Simulation summary

We ran rev-vdW-DF2 on the reaction iPr-dad* → CH3CH(CH3)NCHCH* + CH3CH(CH3)N* on Ni/Si-terminated NiSi(010) (axes b < a < c) (iPr-dad: 1,4-diisopropyl-1,4-diazabutadiene) (remark: not checked against measurements) and found that its reaction energy E_rxn, non-interacting separate adsorbates is -0.95 eV. When a Zn atom (with a share of the trapped electrons; neighbours O at 2.00, 2.02 and 2.03 Å; nearest metal In at 2.58 Å; 2.36 Å from the defect) at interstitial H (charge -1; as a hydroxyl; nearest metals Zn at 2.4 Å, Ga at 2.4 Å, Zn at 2.4 Å, Zn at 2.7 Å and Ga at 3.1 Å) in amorphous In-Ga-Zn-O (In:Ga:Zn = 2:1:3) is calculated with r2SCAN (remark: such values missed their lab check; a learned potential made the glass; it may ionize in a larger cell; metals trap two of the electrons, and in HSE06 such forms are almost never as stable as charge +1), the ⁶⁷Zn quadrupolar coupling constant C_Q is 30.6 MHz and the EFG asymmetry parameter η is 0.10.